Relaxed structures from a DFT study of C on Si's site next to F on C's site in SiC (P63mc)

They can include metastable forms and reference structures, such as a clean host or a free molecule. Learned potentials proposed many of the starting structures, and made any amorphous part.

A periodic cell (C80FSi79, charge -3), relaxed in HSE06:
160
Lattice="-6.1558 10.6622 0 7.6948 -2.6655 -10.0772 -12.3116 -5.3311 0" pbc="T T T"
Si 6.156 0 -10.075
Si -3.077 5.273 -10.074
C -6.156 -5.332 -8.191
C -3.076 -5.333 -8.193
C -7.694 -2.669 -8.188
C -4.615 -2.662 -8.188
C -1.538 -2.665 -8.19
C 1.541 -2.663 -8.185
C 4.615 -2.666 -8.195
C -9.236 -0.001 -8.189
C -6.166 0.001 -8.197
C -3.073 0.007 -8.201
C 0.003 -0.001 -8.186
C 3.073 0.002 -8.198
C -10.777 2.666 -8.189
C -7.702 2.659 -8.199
C -4.645 2.65 -8.164
C -1.509 2.652 -8.161
C 1.544 2.663 -8.185
C -6.149 5.333 -8.202
C -0.001 5.332 -8.19
C -3.076 5.362 -8.159
Si -3.074 -3.559 -7.55
Si 0.002 -3.559 -7.559
Si -7.694 -0.889 -7.558
Si -4.616 -0.867 -7.581
Si -1.541 -0.884 -7.563
Si 1.536 -0.889 -7.556
Si 4.609 -0.893 -7.563
Si -9.235 1.78 -7.555
Si -3.077 1.793 -7.571
Si 3.079 1.776 -7.555
Si -7.682 4.436 -7.567
Si -4.609 4.436 -7.565
Si -1.545 4.437 -7.563
Si 1.535 4.441 -7.559
Si -0.004 7.108 -7.555
Si -4.616 -6.218 -7.539
Si -6.155 -3.558 -7.548
Si -6.162 1.779 -7.55
Si 0.003 1.776 -7.545
Si -3.077 7.112 -7.54
C -7.71 -6.225 -5.7
C -9.229 -3.555 -5.66
C -6.151 -3.552 -5.661
C -3.081 -3.551 -5.663
C -10.772 -0.889 -5.661
C -7.696 -0.889 -5.663
C -1.542 -0.884 -5.665
C 1.534 -0.888 -5.662
C -4.618 -0.844 -5.701
C -12.314 1.78 -5.662
C -9.237 1.778 -5.662
C -6.168 1.78 -5.656
C -3.074 1.789 -5.665
C -10.772 4.444 -5.661
C -7.68 4.438 -5.703
C -4.614 4.447 -5.663
C -1.533 4.448 -5.659
C -6.159 7.11 -5.663
C 0.011 1.773 -5.647
C -3.08 7.116 -5.648
Si -4.615 -2.618 -5.103
Si -9.227 -5.339 -5.029
Si -6.163 -5.347 -4.978
Si -10.765 -2.668 -5.032
Si -7.683 -2.671 -5.029
Si -1.549 -2.669 -5.032
Si -12.31 0.007 -5.036
Si -9.232 0.005 -5.035
Si -6.162 0.013 -5.042
Si -3.076 0.019 -5.049
Si -0.001 -0.002 -5.032
Si -13.852 2.677 -5.023
Si -10.774 2.681 -5.023
Si -7.7 2.679 -5.026
Si -4.622 2.671 -5.045
Si -1.534 2.672 -5.042
Si -9.224 5.317 -4.981
Si -6.162 5.326 -5.032
Si -3.078 5.334 -5.038
Si -4.62 7.997 -5.032
C -4.614 -2.439 -3.241
C -6.163 0.022 -3.154
C -3.069 0.044 -3.157
C -4.618 2.669 -3.151
C -12.514 5.202 -3.22
C -9.031 5.207 -3.222
C -9.279 -5.324 -3.146
C -10.774 -2.666 -3.145
C -7.692 -2.671 -3.147
C -12.303 -0.001 -3.147
C -9.232 -0.007 -3.147
C -0.019 -0.002 -3.144
C -13.864 2.621 -3.14
C -7.688 2.633 -3.142
C -10.772 2.663 -3.147
C -1.531 2.677 -3.149
C -6.113 5.342 -3.146
C -3.067 5.317 -3.147
C -7.698 7.996 -3.149
C -4.619 7.996 -3.146
F -10.761 6.902 -2.822
Si -7.665 -4.488 -2.534
Si -10.787 -4.449 -2.52
Si -12.305 -1.769 -2.519
Si -9.227 -1.786 -2.519
Si -6.183 -1.732 -2.518
Si -3.046 -1.722 -2.521
Si -13.851 0.878 -2.521
Si -10.767 0.904 -2.522
Si -7.693 0.895 -2.522
Si -4.623 0.899 -2.523
Si -1.538 0.906 -2.52
Si -15.382 3.555 -2.53
Si -12.319 3.59 -2.534
Si -9.228 3.597 -2.535
Si -6.17 3.562 -2.531
Si -3.081 3.553 -2.522
Si -7.725 6.178 -2.535
Si -4.603 6.215 -2.522
Si -6.163 8.875 -2.519
C -10.779 -4.444 -0.624
C -12.312 -1.777 -0.624
C -9.234 -1.779 -0.624
C -6.151 -1.777 -0.628
C -13.85 0.882 -0.622
C -10.77 0.887 -0.624
C -7.691 0.886 -0.621
C -4.619 0.889 -0.626
C -1.542 0.89 -0.624
C -12.315 3.549 -0.624
C -15.391 3.552 -0.63
C -9.229 3.552 -0.625
C -6.158 3.555 -0.628
C -3.079 3.552 -0.625
C -13.855 6.214 -0.626
C -7.691 6.217 -0.624
C -4.612 6.218 -0.621
C -9.234 8.886 -0.63
C -6.156 8.884 -0.622
C -10.772 6.214 -0.391
Si -10.771 -2.668 0
Si -7.684 -2.68 -0.016
Si -15.388 0 0
Si -12.308 0.003 -0.001
Si -9.233 -0.001 -0.004
Si -6.155 -0.011 0
Si -3.083 -0.012 -0.003
Si -13.842 2.674 -0.013
Si -10.77 2.684 -0.021
Si -7.707 2.674 -0.007
Si -4.626 2.667 -0.006
Si -15.379 5.332 -0.011
Si -6.168 5.335 -0.006
Si -12.269 5.351 -0.018
Si -9.275 5.352 -0.017
Si -7.703 7.983 -0.012
Si -4.614 7.997 -0.005
Si -6.158 10.66 0.001

A periodic cell (C80FSi79, charge -2, net moment 1 μB), relaxed in HSE06:
160
Lattice="-6.1558 10.6622 0 7.6948 -2.6655 -10.0772 -12.3116 -5.3311 0" pbc="T T T"
Si 7.693 -2.666 -10.076
Si -4.651 2.649 -10.053
Si -1.506 2.65 -10.052
Si -3.078 5.383 -9.987
C -6.156 -5.332 -8.195
C -3.076 -5.334 -8.196
C -7.695 -2.667 -8.191
C -4.615 -2.665 -8.193
C -1.537 -2.665 -8.193
C 1.539 -2.662 -8.185
C 4.616 -2.666 -8.193
C -9.234 0 -8.189
C -6.161 0.001 -8.199
C -3.075 0.005 -8.199
C -0.001 0.002 -8.19
C 3.073 0.003 -8.198
C -10.774 2.666 -8.19
C -7.697 2.66 -8.199
C -4.624 2.664 -8.165
C -1.532 2.666 -8.162
C 1.54 2.665 -8.187
C -6.15 5.333 -8.197
C 0 5.332 -8.186
C -3.077 5.358 -8.125
Si -6.156 -3.558 -7.554
Si -3.075 -3.559 -7.555
Si -0.001 -3.555 -7.555
Si -7.694 -0.89 -7.558
Si -4.617 -0.88 -7.574
Si -1.542 -0.888 -7.56
Si 1.536 -0.885 -7.556
Si 4.612 -0.889 -7.561
Si -9.235 1.78 -7.555
Si -3.078 1.776 -7.551
Si 3.08 1.776 -7.556
Si -7.688 4.437 -7.563
Si 1.54 4.443 -7.556
Si 0 7.112 -7.552
Si -4.616 -6.217 -7.543
Si -6.164 1.774 -7.548
Si 0.005 1.775 -7.546
Si -4.622 4.446 -7.54
Si -1.534 4.447 -7.539
Si -3.077 7.129 -7.526
C -7.709 -6.225 -5.697
C -9.232 -3.555 -5.662
C -6.159 -3.558 -5.673
C -3.073 -3.558 -5.675
C -10.771 -0.888 -5.661
C -7.695 -0.89 -5.664
C -4.617 -0.873 -5.695
C -1.542 -0.888 -5.664
C 1.533 -0.887 -5.663
C -12.313 1.78 -5.66
C -9.235 1.778 -5.662
C -6.16 1.773 -5.659
C -3.075 1.779 -5.657
C 0.004 1.776 -5.654
C -10.773 4.445 -5.666
C -7.682 4.435 -5.698
C -4.615 4.442 -5.652
C -6.157 7.107 -5.661
C -1.533 4.445 -5.65
C -3.08 7.116 -5.643
Si -4.615 -2.673 -5.073
Si -9.228 -5.338 -5.033
Si -6.16 -5.338 -4.989
Si -10.767 -2.666 -5.034
Si -7.684 -2.672 -5.033
Si -1.549 -2.673 -5.034
Si -12.307 0.009 -5.032
Si -9.23 0.004 -5.036
Si -6.154 -0.003 -5.037
Si -3.082 -0.001 -5.038
Si -0.004 -0.004 -5.034
Si -13.85 2.68 -5.025
Si -10.772 2.684 -5.028
Si -7.696 2.676 -5.031
Si -4.621 2.664 -5.035
Si -1.536 2.667 -5.033
Si -9.229 5.325 -4.99
Si -6.165 5.325 -5.029
Si -3.078 5.334 -5.029
Si -4.623 7.998 -5.03
C -4.614 -2.378 -3.279
C -12.478 5.245 -3.219
C -9.07 5.251 -3.22
C -9.276 -5.325 -3.147
C -10.775 -2.665 -3.148
C -7.699 -2.67 -3.147
C -12.303 0.003 -3.146
C -9.235 -0.002 -3.148
C -6.168 0.008 -3.147
C -3.066 0.023 -3.147
C -0.015 0 -3.146
C -13.86 2.635 -3.141
C -7.689 2.643 -3.145
C -10.772 2.672 -3.147
C -4.616 2.662 -3.148
C -1.532 2.673 -3.146
C -6.116 5.338 -3.144
C -3.067 5.32 -3.144
C -7.692 7.994 -3.147
C -4.619 7.997 -3.146
Si -9.228 3.61 -2.55
Si -7.671 -4.48 -2.549
Si -10.786 -4.447 -2.523
Si -12.306 -1.769 -2.52
Si -9.229 -1.782 -2.523
Si -6.161 -1.778 -2.523
Si -3.069 -1.772 -2.524
Si -13.849 0.884 -2.522
Si -10.768 0.909 -2.524
Si -7.694 0.893 -2.525
Si -4.622 0.884 -2.524
Si -1.54 0.898 -2.52
Si -15.385 3.557 -2.531
Si -12.318 3.605 -2.548
Si -6.164 3.558 -2.53
Si -3.08 3.551 -2.52
Si -7.721 6.185 -2.547
Si -4.604 6.216 -2.523
Si -6.162 8.878 -2.521
F -10.773 6.48 -1.792
C -10.78 -4.443 -0.626
C -12.31 -1.776 -0.626
C -9.233 -1.778 -0.626
C -6.149 -1.78 -0.619
C -13.849 0.884 -0.624
C -10.77 0.891 -0.626
C -7.694 0.887 -0.624
C -4.618 0.888 -0.625
C -1.54 0.89 -0.624
C -15.392 3.553 -0.631
C -12.315 3.555 -0.628
C -9.229 3.557 -0.629
C -6.157 3.555 -0.628
C -3.079 3.552 -0.625
C -13.857 6.217 -0.629
C -7.689 6.218 -0.626
C -4.611 6.22 -0.623
C -9.239 8.882 -0.619
C -6.158 8.885 -0.622
C -10.773 6.251 -0.407
Si -13.849 -2.665 0.001
Si -10.772 -2.667 -0.002
Si -7.691 -2.674 -0.009
Si -12.308 0.002 -0.003
Si -9.234 0.001 -0.005
Si -6.158 0 -0.001
Si -3.079 -0.001 -0.003
Si -13.849 2.668 -0.014
Si -10.771 2.678 -0.018
Si -7.7 2.668 -0.01
Si -4.622 2.667 -0.006
Si -15.39 5.33 -0.011
Si -6.156 5.333 -0.008
Si -3.076 5.331 -0.001
Si -7.697 7.988 -0.004
Si -4.615 7.997 -0.004

A periodic cell (C80FSi79, charge -1), relaxed in HSE06:
160
Lattice="-6.1558 10.6622 0 7.6948 -2.6655 -10.0772 -12.3116 -5.3311 0" pbc="T T T"
Si -3.07 0.041 -10.069
Si -0.021 5.299 -10.068
Si -1.292 2.527 -10.04
Si -4.655 2.889 -9.992
Si -3.283 5.24 -9.993
C -6.156 -5.338 -8.207
C -3.084 -5.33 -8.203
C -7.688 -2.661 -8.205
C -4.615 -2.662 -8.205
C -1.536 -2.657 -8.201
C 1.541 -2.668 -8.183
C 4.614 -2.682 -8.188
C -9.233 0 -8.192
C -6.149 0.013 -8.191
C -3.074 0.006 -8.184
C 0.013 -0.007 -8.186
C 3.088 -0.006 -8.192
C -10.778 2.656 -8.201
C -7.701 2.669 -8.188
C -1.535 2.66 -8.2
C 1.554 2.658 -8.187
C -6.165 5.338 -8.182
C -0.002 5.32 -8.179
C -4.636 2.68 -8.121
C -3.098 5.334 -8.122
Si -4.62 -6.227 -7.573
Si -6.153 -3.555 -7.576
Si -3.075 -3.549 -7.573
Si -0.004 -3.549 -7.552
Si -7.688 -0.885 -7.566
Si -4.616 -0.889 -7.553
Si -1.537 -0.888 -7.555
Si 1.552 -0.894 -7.55
Si 4.626 -0.897 -7.556
Si -9.238 1.779 -7.559
Si 3.094 1.772 -7.56
Si -7.705 4.447 -7.55
Si 1.544 4.439 -7.556
Si -0.001 7.102 -7.554
Si -6.166 1.779 -7.537
Si -3.09 1.775 -7.549
Si 0.019 1.766 -7.547
Si -1.545 4.445 -7.55
Si -4.635 4.451 -7.503
Si -3.077 7.111 -7.533
C -7.674 -6.21 -5.672
C -9.231 -3.555 -5.668
C -6.173 -3.544 -5.705
C -3.06 -3.542 -5.702
C -10.771 -0.891 -5.663
C -7.696 -0.887 -5.671
C -4.619 -0.908 -5.67
C -1.534 -0.89 -5.66
C 1.55 -0.886 -5.657
C -12.311 1.774 -5.659
C -9.237 1.777 -5.664
C -3.079 1.767 -5.653
C 0.002 1.774 -5.66
C -10.775 4.422 -5.702
C -7.71 4.45 -5.668
C -1.542 4.433 -5.655
C -6.152 7.112 -5.656
C -6.167 1.771 -5.645
C -4.628 4.449 -5.623
C -3.068 7.12 -5.638
Si -7.689 -2.666 -5.053
Si -9.207 -5.333 -5.043
Si -6.093 -5.291 -5.033
Si -10.767 -2.668 -5.041
Si -4.619 -2.738 -5.034
Si -1.545 -2.672 -5.041
Si -9.23 0.004 -5.043
Si -6.147 -0.017 -5.042
Si -3.091 -0.028 -5.036
Si 0.005 -0.007 -5.037
Si -13.833 2.692 -5.03
Si -10.773 2.675 -5.044
Si -7.703 2.68 -5.04
Si -4.624 2.66 -5.029
Si -1.544 2.655 -5.033
Si -6.18 5.331 -5.031
Si -3.078 5.338 -5.027
Si 0 5.33 -5.038
Si -9.294 5.365 -5.043
Si -4.613 8 -5.029
C -10.768 6.217 -3.314
C -9.191 -5.323 -3.154
C -4.628 -2.85 -3.168
C -10.773 -2.667 -3.154
C -7.699 -2.66 -3.161
C -12.311 0.003 -3.15
C -9.235 0.006 -3.153
C -6.143 -0.035 -3.153
C 0.008 -0.01 -3.15
C -7.705 2.686 -3.152
C -12.159 5.436 -3.166
C -9.376 5.413 -3.185
C -3.099 -0.064 -3.14
C -1.545 2.644 -3.147
C -13.81 2.719 -3.135
C -10.769 2.682 -3.146
C -4.614 2.653 -3.142
C -6.187 5.329 -3.145
C -3.07 5.343 -3.141
C -7.702 7.983 -3.144
C -4.611 8.002 -3.141
Si -10.756 -4.445 -2.524
Si -7.625 -4.426 -2.525
Si -3.135 -1.883 -2.505
Si -12.316 -1.782 -2.523
Si -9.234 -1.773 -2.524
Si -6.133 -1.844 -2.526
Si -1.554 0.85 -2.52
Si -13.832 0.924 -2.519
Si -10.772 0.908 -2.521
Si -7.689 0.885 -2.528
Si -4.616 0.861 -2.519
Si -15.372 3.57 -2.518
Si -9.253 3.61 -2.531
Si -6.158 3.551 -2.521
Si -3.075 3.553 -2.52
Si -12.252 3.66 -2.504
Si -7.756 6.207 -2.527
Si -4.626 6.223 -2.523
Si -6.165 8.873 -2.517
F -10.144 5.889 -0.838
C -10.8 -4.443 -0.63
C -12.328 -1.776 -0.632
C -9.271 -1.753 -0.63
C -6.219 -1.754 -0.629
C -1.57 0.847 -0.627
C -13.823 0.935 -0.627
C -10.779 0.921 -0.627
C -7.686 0.875 -0.632
C -4.616 0.867 -0.623
C -9.176 3.497 -0.62
C -6.13 3.538 -0.623
C -15.387 3.571 -0.624
C -3.068 3.559 -0.629
C -12.256 3.7 -0.597
C -7.602 6.195 -0.617
C -4.581 6.223 -0.63
C -13.921 6.265 -0.628
C -9.323 8.758 -0.597
C -6.175 8.87 -0.623
Si -10.792 -2.663 -0.008
Si -7.745 -2.635 0
Si -3.111 -0.075 0
Si -15.358 0.017 -0.011
Si -12.308 0.013 -0.009
Si -9.242 0.02 -0.009
Si -6.161 -0.007 -0.002
Si -7.657 2.624 -0.002
Si -4.597 2.65 -0.003
Si -1.548 2.645 -0.01
Si -16.925 2.668 -0.004
Si -13.812 2.735 -0.001
Si -15.413 5.345 -0.002
Si -6.086 5.318 -0.001
Si -6.174 10.648 -0.008

A periodic cell (C80FSi79, charge +1), relaxed in HSE06:
160
Lattice="-6.1558 10.6622 0 7.6948 -2.6655 -10.0772 -12.3116 -5.3311 0" pbc="T T T"
Si -3.074 -5.343 -10.076
Si 0.008 -5.343 -10.072
Si -7.692 -2.665 -10.074
Si 0.024 -0.008 -10.059
Si -7.696 2.659 -10.074
Si -1.529 2.677 -10.062
Si -3.073 5.33 -10.075
Si 3.077 5.329 -10.074
C -3.08 -0.029 -8.258
C -6.162 -5.326 -8.193
C -3.073 -5.333 -8.189
C -7.697 -2.656 -8.183
C -4.607 -2.664 -8.211
C -1.547 -2.668 -8.211
C 1.537 -2.668 -8.191
C 4.608 -2.666 -8.194
C -9.239 0.005 -8.18
C -6.158 0.001 -8.189
C 0.005 -0.003 -8.182
C 3.078 0 -8.188
C -10.78 2.668 -8.182
C -7.699 2.662 -8.179
C -4.615 2.654 -8.2
C -1.536 2.668 -8.18
C 1.54 2.667 -8.187
C -6.151 5.323 -8.186
C -3.071 5.325 -8.183
C 0.001 5.325 -8.193
Si -4.62 -6.2 -7.585
Si -3.077 -3.552 -7.567
Si -0.003 -3.556 -7.568
Si -6.156 -3.543 -7.571
Si -4.616 -0.891 -7.575
Si -1.542 -0.894 -7.578
Si 1.541 -0.892 -7.555
Si 4.613 -0.888 -7.565
Si -9.239 1.776 -7.558
Si -6.155 1.775 -7.557
Si -3.075 1.759 -7.584
Si 0.004 1.775 -7.555
Si 3.078 1.778 -7.557
Si -7.691 4.442 -7.556
Si -4.609 4.436 -7.557
Si 1.537 4.442 -7.553
Si -3.085 7.104 -7.561
Si -0.019 7.096 -7.584
Si -7.707 -0.879 -7.541
Si -1.529 4.445 -7.538
C -7.699 -6.216 -5.667
C -9.235 -3.553 -5.662
C -6.163 -3.533 -5.673
C -3.082 -3.547 -5.671
C -10.774 -0.891 -5.66
C -4.627 -0.88 -5.673
C -1.547 -0.887 -5.679
C 1.537 -0.89 -5.662
C -12.333 1.772 -5.682
C -6.164 1.782 -5.662
C -3.075 1.773 -5.682
C 0.001 1.775 -5.663
C -7.694 4.446 -5.659
C -4.605 4.442 -5.662
C -10.781 4.475 -5.678
C -6.161 7.109 -5.671
C -3.084 7.106 -5.666
C -7.729 -0.861 -5.628
C -9.264 1.795 -5.623
C -1.51 4.455 -5.627
Si -10.82 2.699 -5.253
Si -6.174 -5.302 -5.061
Si -1.561 8.001 -5.056
Si -7.707 -2.651 -5.037
Si -4.62 -2.654 -5.045
Si -1.54 -2.659 -5.047
Si -12.267 0.007 -4.988
Si -9.288 0.013 -4.976
Si -6.171 0.008 -5.032
Si -3.084 0.002 -5.046
Si -0.006 -0.002 -5.045
Si 3.07 0.003 -5.041
Si -7.693 2.676 -5.033
Si -4.611 2.664 -5.044
Si -1.534 2.664 -5.039
Si 1.537 2.659 -5.036
Si -9.224 5.347 -5.048
Si -6.145 5.334 -5.042
Si -3.062 5.332 -5.031
Si -4.624 7.996 -5.044
F -11.192 2.816 -3.472
C -9.236 -5.335 -3.15
C -4.623 -2.657 -3.154
C -3.092 0.004 -3.156
C -0.005 -0.003 -3.154
C -13.871 2.664 -3.161
C -7.662 2.66 -3.151
C -4.596 2.668 -3.155
C -1.526 2.668 -3.151
C -6.133 5.333 -3.152
C -12.317 5.36 -3.166
C -9.219 5.371 -3.161
C -7.691 8.011 -3.157
C -4.622 7.993 -3.153
C -10.77 -2.684 -3.15
C -7.704 -2.652 -3.15
C -12.121 0.041 -3.052
C -6.202 0.007 -3.144
C -3.022 5.336 -3.143
C -9.416 0.036 -3.047
Si -10.779 -4.452 -2.52
Si -7.716 -4.421 -2.516
Si -12.288 -1.791 -2.507
Si -9.255 -1.788 -2.502
Si -6.165 -1.77 -2.516
Si -3.08 -1.771 -2.523
Si -13.775 0.888 -2.497
Si -7.762 0.892 -2.495
Si -4.635 0.892 -2.52
Si -1.543 0.888 -2.522
Si -15.415 3.553 -2.517
Si -6.123 3.555 -2.515
Si -3.057 3.554 -2.518
Si -12.483 3.656 -2.514
Si -10.766 6.236 -2.517
Si -7.668 6.243 -2.521
Si -4.587 6.22 -2.516
Si -6.158 8.889 -2.521
C -10.763 0.433 -2.359
Si -9.017 3.677 -2.437
C -10.764 0.786 -0.835
C -12.3 3.539 -0.678
C -10.772 -4.453 -0.623
C -12.312 -1.803 -0.622
C -9.224 -1.806 -0.619
C -6.154 -1.782 -0.621
C -13.841 0.883 -0.616
C -7.697 0.887 -0.614
C -4.62 0.888 -0.627
C -1.543 0.882 -0.626
C -15.387 3.548 -0.624
C -9.205 3.558 -0.606
C -6.146 3.552 -0.623
C -3.074 3.555 -0.623
C -13.846 6.207 -0.624
C -10.765 6.216 -0.627
C -7.688 6.22 -0.628
C -4.61 6.22 -0.622
C -9.233 8.882 -0.627
C -6.154 8.883 -0.624
Si -10.757 2.61 -0.105
Si -12.303 -0.026 -0.028
Si -9.231 -0.027 -0.026
Si -6.155 -0.003 -0.002
Si -3.083 -0.003 -0.008
Si -0.003 -0.004 -0.005
Si -13.854 2.651 0.001
Si -4.611 2.663 0
Si -1.542 2.657 -0.005
Si -12.3 5.329 -0.008
Si -6.15 5.33 0.001
Si -7.694 7.995 -0.004

A periodic cell (C80FSi79, charge +2, net moment 1 μB), relaxed in HSE06:
160
Lattice="-6.1558 10.6622 0 7.6948 -2.6655 -10.0772 -12.3116 -5.3311 0" pbc="T T T"
Si -6.145 -5.342 -10.069
Si -1.537 -2.668 -10.074
Si -7.696 -2.65 -10.065
Si -9.231 0.007 -10.07
Si -0.008 -0.015 -10.063
Si 1.546 2.675 -10.066
Si 0.008 5.323 -10.073
C 3.077 -0.03 -8.255
C -6.158 -5.331 -8.192
C -3.079 -5.331 -8.191
C -7.692 -2.667 -8.185
C -4.615 -2.667 -8.19
C -1.54 -2.659 -8.183
C 1.549 -2.666 -8.21
C 4.61 -2.668 -8.212
C -9.225 -0.003 -8.179
C -6.154 -0.009 -8.192
C -3.079 -0.006 -8.192
C -0.003 0 -8.181
C -10.773 2.664 -8.189
C -7.701 2.666 -8.191
C -4.618 2.666 -8.165
C -1.532 2.664 -8.19
C 1.542 2.66 -8.189
C -6.164 5.338 -8.195
C -3.069 5.333 -8.193
C 0.007 5.326 -8.186
Si -4.617 -6.221 -7.559
Si -6.152 -3.557 -7.557
Si -3.077 -3.556 -7.557
Si 0 -3.543 -7.569
Si -4.616 -0.895 -7.558
Si 1.54 -0.893 -7.572
Si 4.615 -0.895 -7.576
Si -9.238 1.775 -7.555
Si -6.182 1.757 -7.596
Si -3.053 1.758 -7.595
Si 0.006 1.775 -7.554
Si 3.082 1.76 -7.581
Si -7.7 4.445 -7.565
Si -1.53 4.444 -7.563
Si 1.549 4.442 -7.552
Si -4.618 4.48 -7.605
Si -3.075 7.114 -7.568
Si 0 7.108 -7.567
Si -7.686 -0.889 -7.538
Si -1.547 -0.886 -7.54
C -7.702 -6.217 -5.678
C -9.232 -3.557 -5.68
C -6.155 -3.558 -5.665
C -3.076 -3.556 -5.663
C -10.756 -0.884 -5.657
C -4.615 -0.898 -5.664
C 1.529 -0.879 -5.671
C -12.31 1.78 -5.67
C -9.222 1.78 -5.658
C -6.16 1.768 -5.659
C -3.071 1.772 -5.659
C -0.007 1.785 -5.659
C -10.773 4.442 -5.665
C -7.693 4.446 -5.666
C -1.534 4.449 -5.665
C -4.616 4.479 -5.677
C -6.157 7.123 -5.67
C -3.079 7.117 -5.67
C -7.661 -0.876 -5.627
C -1.57 -0.868 -5.629
Si -4.617 2.683 -5.485
Si -6.175 5.354 -5.055
Si -3.056 5.353 -5.055
Si -6.161 -5.334 -5.046
Si -10.767 -2.664 -5.046
Si -7.69 -2.67 -5.039
Si -4.618 -2.68 -5.038
Si -1.549 -2.657 -5.038
Si -12.295 0.007 -5.044
Si -9.211 0.003 -5.028
Si -6.103 -0.008 -4.983
Si -3.13 -0.003 -4.983
Si -0.016 0.008 -5.033
Si 3.073 0.002 -5.045
Si -13.847 2.674 -5.048
Si -10.769 2.667 -5.044
Si -7.697 2.679 -5.049
Si -1.533 2.682 -5.048
Si -9.24 5.333 -5.043
Si -4.618 8.01 -5.045
C -9.251 -5.325 -3.154
C -10.778 -2.662 -3.155
C -7.692 -2.667 -3.151
C -4.617 -2.692 -3.15
C -12.294 0.004 -3.152
C -13.846 2.677 -3.156
C -10.756 2.66 -3.153
C -7.64 2.66 -3.158
C -1.587 2.668 -3.158
C -12.317 5.324 -3.154
C -9.228 5.323 -3.15
C -6.153 5.363 -3.16
C -3.075 5.365 -3.161
C -7.704 8.011 -3.151
C -4.623 8.016 -3.154
C -9.172 0.007 -3.141
C -5.964 0.028 -3.052
C -3.269 0.035 -3.053
C -0.058 0.015 -3.144
F -4.616 3.033 -3.039
Si -10.798 -4.439 -2.518
Si -7.701 -4.447 -2.521
Si -12.302 -1.77 -2.516
Si -9.224 -1.776 -2.517
Si -6.138 -1.805 -2.505
Si -3.103 -1.795 -2.503
Si -13.82 0.918 -2.519
Si -10.738 0.886 -2.517
Si -7.608 0.88 -2.489
Si -1.622 0.887 -2.491
Si -15.391 3.565 -2.521
Si -12.304 3.555 -2.521
Si -9.231 3.553 -2.515
Si -6.291 3.68 -2.459
Si -2.937 3.685 -2.459
Si -10.779 6.202 -2.52
Si -7.716 6.246 -2.516
Si -4.616 6.258 -2.51
Si -6.169 8.899 -2.514
C -4.617 0.415 -2.362
C -4.616 0.784 -0.839
C -10.778 -4.443 -0.626
C -12.315 -1.78 -0.628
C -9.235 -1.778 -0.624
C -6.159 -1.807 -0.622
C -13.849 0.886 -0.628
C -10.767 0.883 -0.625
C -7.685 0.884 -0.611
C -1.547 0.886 -0.614
C -12.309 3.549 -0.622
C -9.227 3.545 -0.625
C -15.389 3.552 -0.626
C -6.154 3.55 -0.639
C -3.078 3.555 -0.639
C -13.854 6.21 -0.622
C -10.772 6.206 -0.621
C -7.689 6.211 -0.625
C -4.615 6.223 -0.622
C -9.227 8.857 -0.621
C -6.155 8.884 -0.621
Si -4.616 2.605 -0.089
Si -10.772 -2.668 -0.002
Si -7.703 -2.675 -0.009
Si -12.307 -0.002 0
Si -6.152 -0.03 -0.025
Si -3.079 -0.028 -0.026
Si -13.851 2.664 -0.007
Si -10.771 2.657 -0.007
Si -15.396 5.328 -0.009
Si -12.314 5.325 -0.008
Si -9.229 5.325 -0.005
Si -10.769 7.984 -0.004
Si -6.156 10.66 0.001
